DFT results

K3NaAg2SbBi in Imm2 by PET-OMat-S (machine-learned potential) => K0 17 GPa
AlCoRhMn in F-43m by HSE => K0 138 GPa
Ru8Ge in I4/mmm by SevenNet-l3i5 (machine-learned potential) => K0 289 GPa
Ir8Nb in I4/mmm by GFN1-xTB (tight binding) => K0 202 GPa
Ir3TiY2 in P4/mmm by GGA-PBEsol => K0 165 GPa
perovskite-type Rh3SmB by SevenNet-l3i5 (machine-learned potential) => K0 175 GPa
Zr4Ti3Al5V4 in I4mm by PET-OMat-S (machine-learned potential) => K0 110 GPa
Mo4Nb5 in P-3m1 by PET-OMat-S (machine-learned potential) => K0 206 GPa
Au6NiBi in P4/mmm, on the lattice of Pd6NiBi by HSE => K0 259 GPa
Cu3Co3Sb2 in Amm2 by PET-OMat-S (machine-learned potential) => K0 123 GPa
Ca2HfBiO6 in C2/m by SevenNet-0 (machine-learned potential) => K0 130 GPa
AlTaHf in P63/mmc, same cell size and shape as HfZrAl by r²SCAN => K0 100 GPa
Ca2CN2H2 in P-3m1 by rev-vdW-DF2 => K0 59 GPa
TaLuO4 in Cmc21 by r²SCAN => K0 120 GPa
ordered Hf1.5Zr0.5SiTe in P3m1 by r²SCAN => K0 107 GPa
HfWS4 in P-6m2 by rev-vdW-DF2 => K0 51 GPa